DFT-r2SCAN predicts that tetragonal Ta8Sn (100) in I4/mmm has an E_surf of 2.44 J/m2.

DFT-r2SCAN predicts that the (121) surface of Pd4AlSi in Pmc21 has an E_surf of 1.63 J/m2.

DFT-r2SCAN gives tetragonal Pd2Pt3 (107) in I4/mmm an E_surf of 1.78 J/m2.

DFT-r2SCAN predicts that the (13-3) surface of Mg3SeS2 in Cc has an E_surf of 0.62 J/m2.

DFT-r2SCAN gives orthorhombic Gd2ZrO5 (023) in Cmcm an E_surf of 1.04 J/m2.

r2SCAN+rVV10 gives monoclinic TiSeI (001) in P2_1/m an E_surf of 0.14 J/m2.

DFT-r2SCAN gives orthorhombic TmPt3Si2 (101) in Imma an E_surf of 0.91 J/m2.

DFT-r2SCAN predicts that cubic CeRh2Au (331) in Fm-3m has an E_surf of 0.89 J/m2.

DFT-r2SCAN predicts that monoclinic NbRh (111) in P2/m has an E_surf of 2.22 J/m2.

r2SCAN+rVV10 predicts that monoclinic N2S3O (010) in Cc (remark: perhaps lowered by a distortion) has an E_surf of 0.17 J/m2.

DFT-r2SCAN predicts that orthorhombic ScPtAl (201) in Pnma has an E_surf of 1.63 J/m2.

RPBE predicts that hexagonal SmMn6Sn6 (11-20) in P6/mmm has an E_surf of 0.95 J/m2.

DFT-r2SCAN gives hexagonal Hf2GaN (10-11) in P6_3/mmc an E_surf of 1.79 J/m2.

DFT-r2SCAN predicts that monoclinic MnRh16Pt7 (20-1) in Cm has an E_surf of 2.41 J/m2.

r2SCAN+rVV10 predicts that orthorhombic Au2GeTe2S (100) in Cmc2_1 has an E_surf of 0.20 J/m2.

DFT-r2SCAN predicts that orthorhombic La3GaO6 (201) in Cmc2_1 has an E_surf of 1.10 J/m2.